Simulation summary

Compound & Symmetry & Case & Functional & Remark & Result & lab value \\
\hline
tantalum phosphide TaP & P-6m2 & lattice parameters set to MoP values & GGA-PBEsol & - & density of states N(E) averaged over approximately E_F ± 0.2 eV 0.159 states/eV per atom & - \\
SrMn2Sn2O7 & Cmcm & - & PBE+U & - & largest single-site spin moment (m_max) 4.560 μB & - \\
titanium tin sulfide TiSn₃S₈ & P-3m1 & - & PET-MAD-S 1.6 (machine-learned potential) & doubtful: it includes the strain energy of another functional's geometry & formation energy from the elements -0.74 eV/atom & - \\
tetragonal WO3 & P4/ncc & at 8 GPa & r²SCAN & - & calculated E_gap 1.66 eV & WO3 (P21/c) at ambient pressure: band gap 2.8 eV (approximate) \\
molybdenum nickel germanide MoNiGe₄ & R-3m & - & r²SCAN & - & calculated E_gap 0.00 eV & - \\
SnCoVO4 & Imma & - & PBE+U & - & lattice constant a 6.010 Å; lattice parameter b 6.261 Å; lattice parameter c 9.307 Å & - \\
SnSi₄C₅ & P3m1 & - & MACE-MPA-0 (machine-learned potential) & - & atomic volume 11.6 Å3/atom & - \\
HgAl2Te4 & I-4 & at 4 GPa & HSE & - & calculated minimum direct band gap 2.074 eV & - \\
matlockite (PbFCl) & - & 6 GPa & AM05 & - & electron effective mass m* 0.39 m0 & - \\
ZrVCSn & P3m1 & - & PET-OMat-S (machine-learned potential) & without LO-TO splitting & highest-frequency Γ mode without LO–TO splitting 704 cm^-1 & - \\
hafnium tin nitride HfSn₅N₈ & I-4 & - & PET-OMat-S (machine-learned potential) & - & formation energy from the elements -0.02 eV/atom & - \\
bismuth ruthenium oxide BiRuO₃ & R3c & +2% isotropic strain within the (11-20) plane & MACE-MPA-0 (machine-learned potential) & - & atomic volume 13.0 Å3/atom & - \\
cadmium mercury telluride CdHgTe₂ & P-6m2 & starting from the P-6m2 structure & GGA-PBEsol & - & atomic volume 33.1 Å3/atom & - \\
NaCsClI & P4/mmm & - & GGA-PBEsol & - & electron effective mass m* 0.43 m0 & - \\
europium zinc arsenide EuZnAs & P2₁3 & - & PBE+U & - & net magnetic moment μ 2.49 μB per atom & - \\
SnSiGe₂ & P3m1 & uniaxial strain ∥ [11-20]: +2.4%, transverse dimensions constant & GGA-PBE & without LO-TO splitting & highest-frequency Γ mode without LO–TO splitting 354 cm^-1 & - \\